Relaxed structures from a DFT study of Sc on Hf's site next to interstitial H in HfO2 (Pca21)

They can include metastable forms, forms that only their symmetry keeps from distorting, and reference structures, such as a clean host or a free molecule. Many lattices were held, and may come from another functional. Learned potentials proposed many of the starting structures, and made any amorphous part.

A supercell with the defect (1 H, 31 Hf, 64 O and 1 Sc atoms), relaxed in r2SCAN:
97
Lattice="10.4922 0 0 0 5.0301 10.1176 5.2461 -10.0602 0" pbc="T T T"
Hf 5.414 -8.875 0.003
Hf 10.65 -8.878 0.011
Hf 8.052 -6.191 0
Hf 5.428 -3.869 0.002
Hf 2.823 -1.196 0.003
Hf 7.981 -1.137 0.027
Sc 10.711 -4.016 0.053
O 1.392 -0.222 1.246
O 11.9 -5.271 1.289
O 6.639 -5.235 1.259
O 9.247 -4.865 1.28
O 4.025 -4.837 1.254
O 6.637 -0.192 1.276
O 4.026 0.185 1.269
O 9.27 0.182 1.25
O 5.937 -7.912 1.824
O 11.181 -7.912 1.844
O 8.568 -7.214 1.821
O 13.823 -7.198 1.831
O 5.949 -2.87 1.822
O 3.333 -2.168 1.827
O 8.553 -2.148 1.837
O 11.19 -2.876 1.868
Hf 5.073 -6.196 2.53
Hf 10.312 -6.203 2.536
Hf 7.711 -3.868 2.518
Hf 12.92 -3.856 2.526
Hf 5.072 -1.174 2.54
Hf 10.317 -1.191 2.548
Hf 2.446 1.156 2.521
Hf 7.698 1.18 2.539
O 6.475 -5.223 3.785
O 11.713 -5.229 3.809
O 3.845 -4.832 3.78
O 9.094 -4.831 3.804
O 1.225 -0.2 3.791
O 6.469 -0.193 3.799
O 3.842 0.199 3.795
O 9.093 0.203 3.793
O 7.17 -7.898 4.34
O 7.175 -2.865 4.35
O 9.795 -7.188 4.367
O 15.042 -7.173 4.372
O 12.426 -2.875 4.376
O 9.797 -2.153 4.375
O 4.547 -2.147 4.36
O 7.176 2.161 4.364
Hf 5.425 -3.842 5.033
Hf 8.047 -6.208 5.058
Hf 13.276 -6.189 5.053
Hf 10.665 -3.857 5.071
Hf 2.788 -1.162 5.07
Hf 8.04 -1.166 5.059
Hf 5.414 1.168 5.066
Hf 10.667 1.174 5.052
O 6.638 -5.217 6.309
O 11.891 -5.226 6.337
O 9.263 -4.831 6.327
O 14.504 -4.805 6.294
O 6.642 -0.199 6.323
O 11.88 -0.179 6.318
O 4.019 0.198 6.324
O 9.263 0.208 6.314
O 5.936 -2.873 6.88
O 11.183 -2.87 6.901
O 3.311 -2.15 6.898
O 8.562 -2.158 6.886
O 0.696 2.179 6.871
O 5.948 2.159 6.89
O 3.318 2.872 6.889
O 8.576 2.885 6.911
Hf 15.571 -6.151 7.487
Hf 10.316 -6.201 7.585
Hf 7.696 -3.848 7.592
Hf 12.934 -3.849 7.602
Hf 5.072 -1.162 7.583
Hf 10.321 -1.15 7.594
Hf 2.431 1.178 7.619
Hf 7.708 1.161 7.586
O 6.434 -5.25 8.848
O 14.329 -4.874 8.837
O 11.769 -0.262 8.839
O 6.476 -0.191 8.85
O 9.091 0.179 8.835
O 11.695 -5.224 8.865
O 9.078 -4.839 8.854
O 3.867 0.208 8.852
O 7.172 -2.878 9.414
O 12.435 -2.902 9.448
O 4.548 -2.163 9.401
O 9.8 -2.16 9.415
O 1.924 2.163 9.421
O 7.229 2.162 9.422
O 4.577 2.87 9.416
O 9.869 2.887 9.471
H 10.632 3.356 9.845
Hf 13.292 -1.168 10.111

A supercell with the defect (1 H, 31 Hf, 64 O and 1 Sc atoms), relaxed in HSE06:
97
Lattice="10.4922 0 0 0 5.0301 10.1176 5.2461 -10.0602 0" pbc="T T T"
Hf 5.414 -8.87 0.011
Hf 10.65 -8.874 0.02
Hf 8.052 -6.195 0.008
Hf 13.291 -6.2 0
Hf 5.427 -3.867 0.009
Hf 2.824 -1.2 0.012
Hf 7.98 -1.138 0.036
Sc 10.713 -4.01 0.066
O 1.407 -0.208 1.25
O 11.912 -5.259 1.295
O 6.651 -5.224 1.263
O 9.258 -4.877 1.285
O 4.038 -4.849 1.257
O 6.651 -0.181 1.282
O 4.04 0.174 1.273
O 9.283 0.171 1.252
O 5.946 -7.901 1.813
O 11.19 -7.901 1.833
O 8.578 -7.227 1.808
O 13.831 -7.21 1.818
O 5.959 -2.859 1.81
O 3.343 -2.18 1.817
O 8.562 -2.159 1.825
O 11.201 -2.864 1.858
Hf 5.072 -6.201 2.538
Hf 10.312 -6.207 2.544
Hf 7.711 -3.866 2.524
Hf 12.92 -3.85 2.537
Hf 5.074 -1.178 2.548
Hf 2.447 1.159 2.529
Hf 7.698 1.186 2.548
Hf 10.317 -1.195 2.554
O 6.461 -5.212 3.789
O 11.7 -5.219 3.816
O 3.832 -4.845 3.783
O 9.081 -4.844 3.808
O 1.212 -0.19 3.795
O 6.456 -0.183 3.803
O 3.829 0.187 3.799
O 9.08 0.192 3.796
O 7.161 -7.888 4.329
O 7.166 -2.854 4.337
O 4.538 -2.16 4.347
O 12.413 -7.888 4.353
O 9.785 -7.201 4.355
O 15.032 -7.186 4.359
O 12.417 -2.865 4.368
O 9.787 -2.165 4.363
Hf 5.425 -3.838 5.039
Hf 8.047 -6.213 5.066
Hf 13.276 -6.192 5.06
Hf 10.664 -3.853 5.08
Hf 2.787 -1.166 5.078
Hf 8.04 -1.17 5.066
Hf 5.414 1.171 5.074
Hf 10.667 1.177 5.06
O 6.648 -5.209 6.315
O 11.903 -5.215 6.342
O 9.275 -4.842 6.331
O 14.517 -4.815 6.294
O 6.655 -0.189 6.327
O 11.893 -0.167 6.322
O 4.033 0.185 6.326
O 9.275 0.197 6.318
O 5.945 -2.862 6.866
O 11.191 -2.859 6.891
O 3.319 -2.161 6.887
O 8.57 -2.17 6.874
O 0.704 2.19 6.858
O 5.957 2.17 6.878
O 3.328 2.86 6.877
O 8.587 2.875 6.899
Hf 15.573 -6.151 7.49
Hf 10.317 -6.205 7.594
Hf 7.696 -3.844 7.6
Hf 12.932 -3.844 7.611
Hf 5.073 -1.166 7.591
Hf 10.321 -1.153 7.603
Hf 2.431 1.183 7.627
Hf 7.708 1.164 7.592
O 14.312 -4.884 8.837
O 11.759 -0.251 8.845
O 9.079 0.167 8.837
O 6.417 -5.237 8.853
O 11.682 -5.214 8.872
O 9.064 -4.851 8.858
O 6.464 -0.181 8.853
O 3.856 0.198 8.855
O 7.163 -2.867 9.402
O 12.424 -2.891 9.437
O 4.538 -2.174 9.39
O 9.791 -2.171 9.403
O 1.919 2.176 9.408
O 7.223 2.173 9.409
O 4.57 2.859 9.406
O 9.868 2.884 9.465
H 10.625 3.358 9.836

A supercell with the defect (1 H, 31 Hf, 64 O and 1 Sc atoms), relaxed in PBEsol:
97
Lattice="10.4922 0 0 0 5.0301 10.1176 5.2461 -10.0602 0" pbc="T T T"
Hf 5.414 -8.876 0.001
Hf 10.651 -8.88 0.009
Hf 5.429 -3.87 0
Hf 2.825 -1.196 0.002
Hf 7.985 -1.137 0.026
Sc 10.711 -4.018 0.052
O 11.897 -5.272 1.293
O 6.638 -5.237 1.264
O 9.247 -4.863 1.283
O 4.023 -4.835 1.259
O 1.391 -0.223 1.252
O 6.637 -0.194 1.281
O 4.025 0.186 1.274
O 9.269 0.185 1.256
O 5.937 -7.913 1.822
O 11.182 -7.913 1.841
O 8.569 -7.214 1.818
O 13.823 -7.197 1.829
O 5.949 -2.872 1.82
O 3.334 -2.167 1.826
O 8.553 -2.147 1.835
O 11.19 -2.878 1.863
Hf 5.071 -6.196 2.529
Hf 10.31 -6.203 2.534
Hf 7.709 -3.869 2.516
Hf 12.918 -3.856 2.524
Hf 5.072 -1.174 2.539
Hf 10.316 -1.191 2.545
Hf 2.444 1.155 2.519
Hf 7.697 1.179 2.537
O 6.476 -5.225 3.791
O 11.714 -5.23 3.813
O 3.846 -4.83 3.785
O 9.094 -4.83 3.808
O 1.226 -0.202 3.796
O 6.47 -0.195 3.803
O 3.843 0.201 3.8
O 9.094 0.205 3.797
O 7.17 -7.899 4.337
O 7.174 -2.866 4.347
O 9.794 -7.187 4.365
O 15.041 -7.172 4.37
O 12.425 -2.876 4.374
O 9.796 -2.152 4.372
O 4.546 -2.145 4.358
O 7.175 2.16 4.362
Hf 5.425 -3.843 5.031
Hf 10.668 1.173 5.05
Hf 8.047 -6.207 5.057
Hf 13.277 -6.188 5.051
Hf 10.666 -3.857 5.069
Hf 2.788 -1.161 5.068
Hf 8.041 -1.165 5.056
Hf 5.415 1.167 5.064
O 6.637 -5.217 6.314
O 11.889 -5.227 6.341
O 9.262 -4.829 6.332
O 14.5 -4.802 6.298
O 6.64 -0.201 6.327
O 11.878 -0.179 6.324
O 4.017 0.201 6.329
O 9.262 0.209 6.319
O 5.936 -2.874 6.878
O 11.184 -2.87 6.899
O 8.562 -2.157 6.883
O 3.311 -2.148 6.896
O 0.696 2.179 6.866
O 5.948 2.158 6.888
O 3.318 2.874 6.887
O 8.576 2.886 6.908
Hf 15.568 -6.151 7.485
Hf 10.315 -6.2 7.583
Hf 7.695 -3.848 7.591
Hf 12.932 -3.849 7.601
Hf 5.07 -1.161 7.581
Hf 10.319 -1.148 7.592
Hf 2.428 1.178 7.617
Hf 7.706 1.16 7.584
O 14.33 -4.872 8.841
O 11.768 -0.261 8.845
O 9.092 0.181 8.84
O 6.433 -5.256 8.856
O 11.696 -5.226 8.869
O 9.079 -4.838 8.859
O 6.477 -0.194 8.854
O 3.867 0.21 8.857
O 7.171 -2.881 9.412
O 12.433 -2.903 9.445
O 4.547 -2.161 9.399
O 9.798 -2.159 9.411
O 1.919 2.161 9.421
O 7.229 2.16 9.421
O 4.576 2.87 9.413
O 9.872 2.887 9.469
H 10.66 3.363 9.827
Hf 8.053 -1.161 10.115
Hf 13.292 -1.166 10.109

A supercell with the defect (1 H, 31 Hf, 64 O and 1 Sc atoms), relaxed in RPBE:
97
Lattice="10.4922 0 0 0 5.0301 10.1176 5.2461 -10.0602 0" pbc="T T T"
Sc 10.709 -4.022 0.037
Hf 7.983 -1.136 0.016
O 4.008 -4.82 1.248
O 1.371 -0.242 1.239
O 9.252 0.199 1.245
O 6.623 -5.252 1.252
O 11.883 -5.287 1.278
O 9.235 -4.846 1.269
O 6.619 -0.21 1.267
O 4.007 0.201 1.261
O 5.919 -7.932 1.843
O 8.551 -7.193 1.841
O 5.931 -2.891 1.843
O 3.314 -2.148 1.846
O 11.164 -7.932 1.861
O 13.807 -7.178 1.852
O 11.169 -2.899 1.883
O 8.536 -2.128 1.856
Hf 5.073 -6.193 2.521
Hf 10.311 -6.199 2.524
Hf 7.71 -3.871 2.507
Hf 12.918 -3.86 2.513
Hf 5.07 -1.171 2.53
Hf 10.317 -1.19 2.539
Hf 2.444 1.153 2.508
Hf 7.697 1.176 2.526
O 6.493 -5.239 3.778
O 11.73 -5.244 3.799
O 3.863 -4.814 3.774
O 9.111 -4.814 3.795
O 1.242 -0.216 3.784
O 6.485 -0.209 3.79
O 3.858 0.217 3.788
O 9.11 0.22 3.785
O 9.814 -7.167 4.387
O 15.061 -7.151 4.393
O 7.193 -2.884 4.368
O 12.443 -2.893 4.393
O 4.565 -2.126 4.381
O 9.814 -2.132 4.396
O 1.941 2.144 4.357
O 7.194 2.141 4.383
Hf 8.048 -6.203 5.046
Hf 13.278 -6.186 5.042
Hf 5.425 -3.845 5.023
Hf 8.041 -1.162 5.048
Hf 10.669 1.172 5.041
Hf 10.668 -3.859 5.059
Hf 2.789 -1.159 5.059
Hf 5.416 1.166 5.055
O 6.625 -5.229 6.299
O 11.876 -5.241 6.327
O 9.248 -4.813 6.319
O 14.487 -4.788 6.289
O 6.626 -0.215 6.315
O 11.864 -0.194 6.311
O 4.001 0.218 6.318
O 9.248 0.225 6.307
O 5.919 -2.892 6.901
O 11.168 -2.889 6.92
O 3.294 -2.131 6.916
O 8.545 -2.138 6.906
O 5.931 2.14 6.909
O 0.679 2.16 6.889
O 3.299 2.893 6.908
O 8.557 2.904 6.93
Hf 15.569 -6.152 7.479
Hf 10.314 -6.199 7.573
Hf 7.696 -3.85 7.582
Hf 12.934 -3.852 7.592
Hf 5.07 -1.158 7.573
Hf 10.319 -1.147 7.582
Hf 2.429 1.176 7.609
Hf 7.708 1.159 7.576
O 6.453 -5.27 8.841
O 14.349 -4.861 8.833
O 9.095 -4.824 8.847
O 11.781 -0.276 8.831
O 6.492 -0.208 8.843
O 3.881 0.224 8.846
O 9.111 0.199 8.831
O 11.712 -5.24 8.855
O 7.19 -2.9 9.436
O 4.565 -2.143 9.42
O 9.816 -2.141 9.433
O 1.932 2.139 9.443
O 7.243 2.141 9.444
O 4.592 2.887 9.433
O 12.453 -2.923 9.468
O 9.88 2.892 9.485
H 10.649 3.371 9.851
Hf 10.65 -3.852 10.116
Hf 5.414 -3.848 10.108
Hf 8.054 -1.157 10.106
Hf 13.293 -1.165 10.102
Hf 5.429 1.158 10.109
Hf 2.822 3.835 10.108
